| compound | space group | case | theory | remark | result | experiment |
|---|---|---|---|---|---|---|
| SnPbZrTiO₆ | #44 | +2.4% biaxial strain parallel to (001) | PET-OMAD-S (machine-learned potential) | - | strain energy 8.963 meV atom⁻¹; average in-plane stress (tensile positive) 4.687 GPa | - |
| SnGeSe4 | I-4 | - | RPBE | doubtful: it includes the strain energy of another functional's geometry | formation enthalpy -0.2 eV per atom | - |
| RuCu₉Al₂ | #164 | - | SevenNet-0 (machine-learned potential) | without LO-TO splitting | highest phonon wavenumber at q = 0 (without LO–TO splitting) 269 cm-1 | - |
| GaAl₂SbAs₂ | #119 | P = 4 GPa | HSE06@PBE | - | calculated smallest direct gap 1.852 eV | - |
| BaSrO2 | R-3m | - | HSEsol | - | calculated smallest direct gap 3.948 eV | - |
| WMoS₂Te₂ | - | 2D slab, both in-plane lattice constants changed by +1% | PBE | - | nearest-neighbor distance averaged over all atoms 2.539 angstrom; geometric thickness (center to center of the outermost atoms) 3.812 angstrom; shortest W–neighbor distance in the first coordination shell 2.394 angstrom; maximum first-shell bond length around tungsten 2.846 angstrom | - |
| Cd₃CoSe₂S₂ | #38 | in the ferromagnetic phase | mBJ | - | largest single-site spin moment (m_max) 2.621 Bohr magnetons | - |
| SiGe₅C₂ | #156 | - | vdW-DF | - | formation enthalpy 0.5 eV per atom | - |
| ZnTe (zinc telluride) | #181 | +2.25% biaxial (0001) strain at constant perpendicular cell length | r²SCAN | - | lowest zone-center optical phonon frequency (negative if imaginary) 50.49 cm-1 | - |
| InGaAlAs₃ | #156 | - | rSCAN | - | formation enthalpy -0.5 eV per atom | - |
| ScTaO₄ (scandium tantalate) | #7 | +1% biaxial strain parallel to (010) | r²SCAN | - | cell volume per atom 11 Å³/atom | - |
| Mn2SnS4 | Cmmm | -2.4% biaxial strain in the (001) plane | PBEsol | doubtful | DOS within ~0.2 eV of EF 0.137 states/eV per atom | - |
| Co2C | Pnnm | +1.5% shear strain between [001] and [010] | PET-MAD-S 1.6 (machine-learned potential) | - | strain energy 0.608 meV atom⁻¹; shearing stress (τ) 1.453 GPa | - |
| CSi₉ | #8 | uniaxial strain ∥ [001]: -1.2% | SevenNet-0 (machine-learned potential) | - | strain energy 1.012 meV atom⁻¹; tension-positive uniaxial stress -1.488 GPa | - |
| BaSrFeBiO₆ | #216 | uniaxial strain ∥ [110]: +1% | PBEsol | not the ground state | mass density 7.087 g/cm^3; nearest-neighbor distance averaged over all atoms 2.079 angstrom; shortest Sr–neighbor distance in the first coordination shell 2.720 angstrom; maximum first-shell bond length around strontium 3.092 angstrom; mean transverse strain ε_trans -0.319 % | - |
| ZrSiC₂ | #156 | - | PET-OMat-S (machine-learned potential) | - | elastic modulus C44 14.87 GPa; Voigt-Reuss-Hill Poisson ratio ν_VRH 0.365 | - |
| ZrSSe | - | 2D slab, in the PtSSe lattice | PBEsol | - | calculated smallest direct gap 1.138 eV | - |
| LiAg₃Br₄ | #12 | - | GFN1-xTB (tight binding) | - | calculated smallest direct gap 1.995 eV | - |
| L12 FeNi3 | Pm-3m | - | optB88-vdW | - | density of states at the Fermi level 0.785 states/eV per atom; spin polarization P close to the Fermi level -62.50 %; largest single-site spin moment (m_max) 2.839 Bohr magnetons | ordered moment 2.99 μB (Cu3Au type, for Fe, ordered state) |
| PtCoNi₂B₂ | #42 | - | rVV10 | - | formation enthalpy -0.1 eV per atom | - |
| SnGe₁₀Si | #6 | - | GFN1-xTB (tight binding) | - | lowest zone-center optical phonon frequency (negative if imaginary) 37.82 cm-1 | - |
| TaNb₃As₂Bi₂ | #8 | -4.5% biaxial strain parallel to (010) | PBEsol | - | strain energy 49.84 meV atom⁻¹; average in-plane stress (tensile positive) -9.668 GPa | - |
| In3Ga3N4Sb2 | Cm | - | PET-MAD-S 1.6+D3(BJ) (machine-learned potential) | - | cell volume per atom 18 Å³/atom | - |
| cubic strontium chloride | - | - | PBE | - | static dielectric constant ε0 9 | static permittivity 9.19 (298 K) |